HSE run on NiS2O6F2 (space group P-3) finished: theoretical energy gap = 5.9 eV
HSE run on Ni(PF6)2 (space group P-1) finished: theoretical energy gap = 6.4 eV